Calculated properties

| formula | case | functional | remark | energy at the top of the minimum-energy path relative to the unreacted neutral site and isolated HCl [eV] |
|---|---|---|---|---|
| regular homopolar Si-Si bond near the Si4O5N2/Si(001) interface | 1.0 Å into the Si from interface 1, total charge 0, reaction: among the atoms of Si-Si + HCl, a step that breaks Si-Si and Cl-H and forms Si-H, Si-Cl and Si-H | RPBE | one path at one site in one model; a more direct path may be much lower; not checked against measurements | 1.70 |
| a regular In-O bond near the interface of amorphous SiO2 on amorphous InGaZnO4 (model 2) | 0.4 Å into the amorphous SiO2 from interface 1, total charge 0, reaction: among the atoms of In-O + HCl, a step that breaks In-O, In-O and In-O and forms In-O, In-O, In-Cl and Zn-O | r²SCAN | one path at one site in one model; a more direct path may be much lower; an end point may not be fully relaxed; may include a change elsewhere in the stack; not checked against measurements | 1.37 |
| V_O defect in the vicinity of the interface between HfO2/SiO2 and Si0.75Ge0.25(001) coherently strained to Si | 0.3 Å into the Si0.75Ge0.25 from interface 1, the upper (001) face of Si0.75Ge0.25 against SiO2, total charge 0, reaction: among the atoms of Si-Si + HCl, a step that breaks Si-Si and O-H and forms Si-H and Si-H | HISS | one path at one site in one model; a more direct path may be much lower; not checked against measurements | 1.15 |